First-principles data

formula & space group & system & functional & remark & result \\
\hline
the gas-phase reaction B(SH)3 → B(SH)2 + SH & - & - & r2SCAN-D4//PBE0-D3(BJ) & not checked against measurements & bond dissociation enthalpy at 298 K 401.2 kJ/mol \\
gaseous NbF2Cl3⁺ & - & doublet, cation of: trichlorodifluoroniobium & ωB97X-D3(BJ) & - & zero-point energy 0.243 eV; lowest harmonic wavenumber 26 cm-1; highest harmonic wavenumber 786 cm-1 \\
reaction Mo(N(CH3)2)4(g) + Si2H6(g) → MoSi2(s) + 4 CH3NCH2(g) + 5 H2(g) & - & - & ωB97M-V with measured sublimation enthalpies and rev-vdW-DF2's formation energy of the solid & this method missed its lab check & reaction enthalpy at 298 K -0.02 eV \\
single Ru adatom on a coherently strained Co bilayer on a substrate of Cu(100) & - & - & DFT (PBEsol) & not checked against measurements; the added element's arrangement is assumed & hopping diffusion barrier in the easiest direction 0.929 eV; barrier for exchange with a surface atom 0.850 eV \\
gaseous OsF2 & - & name: osmium difluoride & binary-encounter-Bethe (BEB) theory on Hartree-Fock orbitals with an ωB97M-V threshold & not checked against measurements; Hartree-Fock's electronic state may differ from DFT's & total electron-impact ionization cross section at 100 eV 6.71 Å²; total electron-impact ionization cross section at 200 eV 5.94 Å²; total electron-impact ionization cross section at 500 eV 3.83 Å²; total electron-impact ionization cross section at 1000 eV 2.42 Å² \\
wurtzite CdSe & - & In-on-Cd substitution & DD-RSH-CAM & this method missed its lab check & highest stable charge 1 e; lowest stable charge 0.00 e \\
dissociation of adsorbed SiHF$_3$ into SiF$_3$* and H* on Si-terminated NiSi$_2$(111) & - & - & r2SCAN+rVV10//rev-vdW-DF2 & the same calculation in rev-vdW-DF2 missed its lab check & activation barrier from the adsorbed reactant 0.69 eV; energy of the transition state relative to the gas-phase reactant 0.46 eV \\
RuAl & Pm-3m & substrate-free layer, 0.63 nm thick, parallel to the (110) plane, 3 atomic planes, ordered array of 7.9 F adatoms per nm² on the upper surface & DFT (r2SCAN) & - & height of F above the film's highest atom 1.28 Å; shortest distance from adsorbed F to Al 1.97 Å \\
hydroxylated m-HfO$_2$(001) with 7.6 bridging OH/nm² & - & band of the Hf-Cl stretch of Cl bonded to two Hf (mixed with the skeletal bend at Hf bonded to Cl and six O; one mode per cell) at the reacting site after the step O-H* + HfCl4 → O-HfCl3* + HCl, cell area 1.1 nm² & r2SCAN+rVV10 & the product may have lower forms & mean length of the stretching bonds 2.421 Å; Cartesian force constant between the bond's two atoms (along the bond) 8.4 eV/Å² \\
corundum (Al$_2$O$_3$) & - & C-vacancy pair (C$_{\mathrm{O}}$–Vac$_{\mathrm{O}}$), charge -1, spin 1/2, about C1 symmetry, nucleus: Al with 4 O at 1.82 to 2.04 Å and 1 C at 1.88 Å, 3.63 Å from the atom with the most spin & r2SCAN on HSE06 geometries & the isotropic part lacks core polarization & isotropic ²⁷Al hyperfine coupling a -22.5 MHz; axial ²⁷Al hyperfine coupling b (A∥ = a + 2b) 4.09 MHz \\
a-InGaZnO (In:Ga:Zn = 2:3:1) & - & Ga atom (neighbours O at 1.78, 1.80, 1.91 and 1.93 Å; nearest metal Ga at 2.95 Å; 4.72 Å from the defect) at an O vacancy (charge +1; the missing O was bonded to 1 In and 2 Ga; nearest metals Ga at 1.7 Å, In at 2.1 Å, Ga at 2.6 Å, Ga at 2.6 Å and Ga at 3.4 Å) & HSE06 on r2SCAN geometries & not checked against measurements; a learned potential made the glass; this method's Ga and In couplings were 30 to 70% too small in two measured radicals; the isotropic part lacks core polarization; this form is never the stable one in HSE06 & isotropic ⁶⁹Ga hyperfine coupling 70.8 MHz; principal ⁶⁹Ga hyperfine value (smallest in size) 67.5 MHz; principal ⁶⁹Ga hyperfine value (middle in size) 67.9 MHz; principal ⁶⁹Ga hyperfine value (largest in size) 76.9 MHz \\
bare β-Si$_3$N$_4$ (0001) surface & - & O atom (in C5H7O2; bonded to C, and to Si of the surface; accepting an H bond from N; one of 2 alike) of reacted acetylacetone (enol) (split into C5H7O2 (on N and Si) and H (on N)), adsorbed at an areal density of 0.67/nm² & HSE06 ΔSCF on r2SCAN+rVV10 geometries & not checked against measurements; the surface is metastable, as it has a lower form; other products may be lower & core-level O 1s binding-energy shift (relative to O bonded to C in gaseous Hacac) 0.00 eV \\
a-InGaZnO (In:Ga:Zn = 3:1:1) & - & O atom (bonded to 2 In and 2 Zn; 3.83 Å from the defect) at interstitial H (charge +1; as a hydroxyl; nearest metals In at 2.5 Å, Zn at 2.6 Å, In at 2.8 Å, In at 2.8 Å and Zn at 2.8 Å) & LAK on r2SCAN geometries & such values missed their lab check; a learned potential made the glass; includes a lasting rearrangement of the glass & quadrupole coupling C_Q of ¹⁷O 2.48 MHz \\
interstitial O$_2$ in amorphous In-Zn-O (In:Zn = 1:3) & - & at the edge of a void, where it stays an S = 1 O$_2$ molecule at net charge 0, one O with no metal neighbor and the other attached to Zn at 2.47 Å & DD-PBE0 & a learned potential made the glass; not checked against measurements, and a related check on crystals missed; one site in one model; includes a lasting rearrangement of the glass & transition level below conduction band (0/-2) 0.66 eV; transition level below conduction band (-1/-2) 0.50 eV \\
CH$_3$CH$_2$CHCH$_2$/Ir(111) adsorption system & - & - & rev-vdW-DF2 & this method missed its lab check & adsorption energy (negative if bound) -1.42 eV; formation energy (against CH4(g) and H2(g)) 2.05 eV \\
TaN & P-62m & F bound to the Ta vacancy, lowest-energy Ta site, F coordinated by 3 Ta and 6 N, vacancy formation energy included, F from HF with H$_2$ released, Ta referenced to the pure element & DFT (r2SCAN) & not checked against measurements & solution energy (without zero-point energy) 2.93 eV; solution energy (with zero-point energy) 2.90 eV \\